Task: estimate the r2SCAN+rVV10 result for CuPd5P2As2 (space group Fmm2) (remark: doubtful: it includes the strain energy of another functional's geometry).
Answer: ΔE<sub>mix</sub> vs. Pmm2 Cu<sub>3</sub>PAs and Pmm2 Pd<sub>3</sub>PAs 12.35 meV/atom